Calculated properties

Calculations on the etch step (*O)3Si(CH3) + HF(g) + HF(g) → (*O)2SiF(CH3) + *OH + HF(g) (HF breaking the Si-O back bond, with a second HF as the proton's relay) on a-SiO₂ surface at a coverage of 4.1 Si-CH₃ nm⁻² (Si center with bond distances of 1.62, 1.64 and 1.67 Å to O and 1.85 Å to C before reaction, 1.62 Å bond cleaved, 1.45 nm² simulation cell) with rev-vdW-DF2//r²SCAN+rVV10 (remark: r2SCAN+rVV10 missed its lab check on barriers; may include the release of crowding strain; one patch of a glass that a learned potential made; one site of one small amorphous model) yield an activation barrier (from the adsorbed state) of 0.72 eV, a transition-state energy (relative to the separated reactants) of -0.16 eV and a reverse barrier (from the adsorbed products) of 0.34 eV.
Calculations on the reaction H* + H* → H2(g) (recombinative desorption) at neighbouring atoms of two dimers in one row (Ge-H and Ge-H) on H-covered Si(001)-2×1, with its top two layers of Ge (2.36 nm² cell) with rev-vdW-DF2//r²SCAN+rVV10 (remark: r2SCAN+rVV10 missed its lab check on barriers) yield an activation barrier of 1.31 eV, a reverse barrier (from the adsorbed products) of -0.07 eV and an overall barrier (largest rise from any state to a later one, desorption included) of 1.38 eV.
With optB88-vdW//r²SCAN+rVV10, we obtain for the reaction N-H* + butanal → N-(butanal·H)* on β-Si3N4(0001) with 6.0 OH and 6.0 NH per nm² (1.50 nm² cell) (remark: r2SCAN+rVV10 missed its lab check on barriers; a lower path may exist; the slab has a lower form) an activation barrier (from the adsorbed state) of 2.28 eV and a transition-state energy (relative to the separated reactants) of 1.44 eV.
With optB88-vdW//r²SCAN+rVV10, we obtain for the reaction MeSO3H → CH3O3S* + H* (by C-H scission; MeSO3H = methanesulfonic acid) on clean copper (111) surface (in-plane cell area 0.88 nm²) (remark: r2SCAN+rVV10 missed its lab check on barriers) an activation barrier (from the adsorbed state) of 1.62 eV and a transition-state energy (relative to the separated reactants) of 1.03 eV.
With r²SCAN+rVV10, we obtain for the reaction BH3(g) → BH2* + H* (dissociative adsorption; BH2 goes to the C atom and H to the Si atom) at two bonded surface atoms (bare Si and bare C) on 4H-SiC(112̄0) that is otherwise covered with H (in-plane supercell area 1.07 nm²) (remark: this method missed its lab check on barriers; no saddle was found; the barrier from the intact adsorbed state is unknown) an activation barrier (from the start of the path) of 0.00 eV.
With r²SCAN+rVV10, we obtain for the etch step (*Si)2(*SiF)Si• + F2(g) → (*Si)2(*SiF)SiF + F(g) (the dangling bond taking F from F2) on silicon (100)-(2×1) with a single fluorine on each dimer atom (1.18 nm² slab cell) (remark: this method missed its lab check on barriers; no saddle was found; semilocal DFT tends to lower or remove radicals' barriers; the path was followed in a higher electronic state) an activation barrier (from the start of the path) of 0.00 eV.
Calculations on the reaction Al-O + HBr → Al-Br + H-O of one molecule with one Al-O bond in amorphous Al₂O₃ network (one bond chosen as representative, 1.74 Å long, coordination 4 O at the attacked Al and 3 Al at the leaving O, angles to the bond at that O 114° and 116°) with rev-vdW-DF2 on r²SCAN+rVV10 geometries (remark: barely checked against measurements; a learned potential made the glass; other bonds change too; probably about 0.2 eV too low, to judge by coupled cluster on molecules; the search is unsure in glasses with a metal; the highest of 2 saddles; includes the molecule's move from another atom, where it may react more easily; the attacked bond doesn't fully break; a higher saddle may lie on the way; the search may have missed a lower form) yield an activation barrier (from the molecule's lowest state beside the bond) of 1.18 eV.
Calculations on the reaction SiH4 → SiH3* + H* (dissociative adsorption) on bare Ru(0001) (1.01 nm² cell) with r²SCAN+rVV10 (remark: this method missed its lab check on barriers; a lower path may exist; no saddle was found) yield an activation barrier (from the start of the path) of 0.00 eV.
With RPBE//r²SCAN+rVV10, we obtain for the ligand transfer F* + GeCl4 → Cl* + GeFCl3, which hands Cl to a top Hf atom (originally bonded to 5 F and 3 O) on fluorinated monoclinic HfO2(-111), with 18.3 F per nm² (1.31 nm² cell) (remark: r2SCAN+rVV10 missed its lab check on barriers; the starting site has a lower form; the surface is metastable, as it has a lower form) an activation barrier (from the adsorbed state) of 1.59 eV, a transition-state energy (relative to the separated reactants) of 1.94 eV and a reverse barrier (from the adsorbed products) of 0.23 eV.
With HSE06-D3(BJ)//r²SCAN+rVV10, we obtain for the reaction NH2* → NH* + H* (decomposition of an adsorbed fragment; the group's H moves to a surface N atom that is three or more bonds from its site, and its N atom bonds to a surface Al atom that is two bonds from its site) at two bonded surface atoms (Al-NH2 and N-H) on otherwise uncovered (101̄0) surface of AlN (in-plane supercell area 1.23 nm²) (remark: r2SCAN+rVV10 missed its lab check on barriers) an activation barrier (from an intermediate) of 1.59 eV and a reverse barrier of 0.88 eV.
Calculations on the reaction Ge2H6(g) → GeH3* + GeH3* (dissociative adsorption; the two halves go to facing atoms of two dimer rows) at whichever two nearby dimer atoms give the lowest path (bare Ge and bare Ge) on clean Ge(001) 2×1 (in-plane supercell area 2.56 nm²) with RPBE//r²SCAN+rVV10 (remark: r2SCAN+rVV10 missed its lab check on barriers) yield an activation barrier (from the adsorbed state) of 0.76 eV, a transition-state energy (relative to the separated reactants) of 0.97 eV, a reverse barrier of 1.58 eV and an overall barrier (largest rise from any state to a later one) of 0.97 eV.
Calculations on the reaction C4H12NSi* + H2 → C4H13NSi + H* at a full inhibitor layer of bis(dimethylamino)dimethylsilane (bound by SiMe2(NMe2)2 → SiC4H12N* + C2H6N*; 1.3 per nm²) on clean tungsten (110) surface (in-plane cell area 1.48 nm²) with r²SCAN+rVV10 (remark: this method missed its lab check on layers' densities and losses; the products lie above the transition state; the saddle covers only an earlier part of the step; the saddle may be that of another motion) yield an activation barrier (from the adsorbed state) of 0.18 eV and a transition-state energy (relative to the separated reactants) of 0.13 eV.